Within PBEsol, Mg randomly substituted for Mo in cubic molybdenum (space group Im-3m) (6.0 defects per 100 lattice sites) is found to have an rms displacement u_rms of atoms from their lattice sites of 0.04 Å and a largest eigenvalue of the strain tensor relative to the volume-matched perfect crystal, in any cell, accurate to within 2 points of 0.1 %.
The reaction H2O(g) → OH* + H* (dissociative adsorption; OH goes to the In atom and H to the P atom) at two top atoms that face each other across a trough (bare In and bare P) on bare InP (110) surface (lateral cell size 1.47 nm²) was studied in r²SCAN+rVV10 (remark: its k-points omit Γ, so the gap may be too wide), where its energy of the slab's highest occupied state with respect to vacuum prior to reaction equals -5.61 eV and its lowest unoccupied eigenvalue of the slab prior to the step (E_vac = 0) equals -3.66 eV.